Simulation summary

Formula	Space group	Case	Theory	Remark	Result
wurtzite GaN	P6_3mc	As on the N site adjacent to a F interstitial defect, charge 0, spin 1/2, about Cs symmetry, nucleus: As with 1 F at 2.15 Å and 4 Ga at 2.30 to 2.40 Å, part of the defect and with the most spin	r2SCAN on HSE06 geometries	this charge is never the stable one	⁷⁵As nuclear quadrupole coupling constant 239 MHz; net unpaired spin inside the atomic Voronoi polyhedron 0.358 electrons
initial complex of Ta(CH3)3Cl2 with AlCl3 on the gas-phase ligand-exchange pathway to Ta(CH3)2Cl3 + Al(CH3)Cl2	-	singlet state	ωB97M-V//ωB97X-D3(BJ)	not checked against measurements	relative enthalpy at 298 K (vs. separated reactants) -74.7 kJ mol⁻¹
cubic O3Y2	-	O self-interstitial, charge +1, C1 symmetry, atom: the defect's O, with 1 O and 3 Y as neighbours	r2SCAN	-	ωE (stiffest axis, all other atoms clamped) 773 cm^-1; Einstein-oscillator wavenumber ν̃_E for one atom vibrating along its second-stiffest axis in an otherwise rigid lattice 430 cm^-1; Einstein-oscillator wavenumber ν̃_E for one atom vibrating along its axis of smallest force constant in an otherwise rigid lattice 131 cm^-1
amorphous gallium-zinc oxide (1:5 Ga:Zn)	-	O atom (neighbours Ga at 1.85 Å (which has 3 O), Zn at 2.00 Å (4 O), Zn at 2.02 Å (4 O), Zn at 2.30 Å (4 O); 2.56 Å from the defect) at an O vacancy holding one H (charge +1; as H on metal; the missing O was bonded to 1 Ga and 3 Zn; nearest metals Ga at 1.7 Å, Zn at 2.0 Å, Zn at 2.3 Å, Zn at 2.4 Å and Zn at 3.4 Å)	r2SCAN ΔSCF	not checked against measurements; a learned potential made the glass; without the cell's charged background, about 0.2 eV higher per unit of positive charge	O 1s binding energy relative to the average for oxygen in the defect-free film 0.53 eV
rhombohedral LaAlO3	R-3c	Sr on La's site next to interstitial H, charge 0, C1 symmetry	PBEsol at r2SCAN's lattice	-	H–O bond length at the defect 1.009 angstrom; H···O distance from the defect H atom to the nearest acceptor it points toward 1.674 angstrom
clean anatase TiO2(101) surface	-	ordered monolayer of C6H6O (R-OH → RO* + H*, R = phenyl, H* on a surface anion), 5.17 molecules/nm², 2 per cell	rev-vdW-DF2	this kind of calculation missed its lab check; such tilts were far too large	tail tilt ⟨θ⟩ from the surface normal 12.5 degrees
fourth transition state in the aqueous cleavage of the B-N bond of B(NH2)2-NHB(NH2)2 (a cluster model of boron nitride) by HF	-	3 further explicit waters, etchant at 1 mol/L, associative path; at this point: B-N breaks	B3LYP-D4/C-PCM	-	B–N distance to the leaving group 2.179 angstrom; unsigned wavenumber of the imaginary mode 240 cm^-1
silicon dangling bond with two N neighbors and one O neighbor, near the interface between Si(001) and Si4O5N2	-	1.9 Å into the amorphous Si4O5N2 from interface 1, total charge 0, reaction: Si• + H2S → Si-SH + H	r2SCAN+rVV10	one path at one site in one model; not checked against measurements	initial-state energy, EIS, with the lone neutral dangling bond and H2S in the gas phase as the energy zero -0.49 eV; transition-state energy relative to the isolated neutral dangling bond and gas-phase H2S 0.11 eV; final-state energy on the reaction path, measured from the unreacted neutral dangling bond and isolated H2S 0.06 eV